With r²SCAN+rVV10, we obtain for aminated monoclinic HfO2(001), with 3.8 bridging NH2 and 3.8 bridging OH per nm², after replacing 3.8 NH2 per nm² by Cl (1.05 nm² cell) (remark: from a provisional projection; the starting surface has a lower form) an average ICOHP of the Cl-Hf bonds for added Cl coordinated to 1 Hf of -4.55 eV and a mean ICOBI per Cl–Hf bond, added Cl with 1 Hf neighbours of 0.71.